formula & symmetry & case & method & result \\
\hline
Hf4CF3 & Pm-3m & - & SevenNet-l3i5 (machine-learned potential) & E_f -1.31 eV/atom \\
Al2PtNi & P4/mmm & -1.6% strain applied along the [001] axis & HSE & volume per atom 13.2 Å³ per atom \\
Hg5SeTe4 & Imm2 & - & r²SCAN & E_f -0.21 eV/atom \\
InSnSb & P3m1 & - & GGA-PBEsol & volume per atom 28.4 Å³ per atom \\
SrK2I4 & C2/m & - & r²SCAN & crystal density 3.385 g/cm3; mean NN distance 3.320 Å; lattice constant a 16.43 Å; lattice parameter b 4.880 Å; cell parameter along the c axis 9.257 Å; conventional unit cell angle β 117.2 ° \\
CoPtSi & P4/nmm & - & MACE-MPA-0 (machine-learned potential) & B_0 214 GPa \\
Al2Ti6C & Fm-3m & - & MS-PBEl & mean density of states in a window of roughly ±0.2 eV centred on E_F 1.052 states/eV per atom; spin polarisation in the vicinity of the Fermi level -52.66 %; highest spin moment of any atom 0.259 Bohr magnetons \\
SnHgAg2Se4 & I-42m & - & DFT-LDA & E_f -0.18 eV/atom \\